| Compound | Symmetry | Functional | Remark | Result |
|---|---|---|---|---|
| In2TeSe2 | I41md, no. 109 | r2SCAN with spin-orbit coupling | - | r²SCAN-calculated overall uniaxial share of spin polarisation at the conduction band edge 50 %; valence-band-edge valley splitting calculated with r²SCAN 0.000 meV |
| Ba2CdWO6 | C2/m, no. 12 | DFT-r2SCAN | - | conduction-band effective mass 2.02 m_0 |
| K2O | P42/mnm, no. 136 | r2SCAN with independent particles and HSE06's gap, where absorption reaches 1 per μm | by direct transitions alone, 0.21 eV above the indirect gap | optical absorption edge taken at α = 1 μm⁻¹ 2.05 eV |
| BiSeCl | Pnma, no. 62 | DFT-HSE06 | - | theoretical minimum direct band gap 2.19 eV |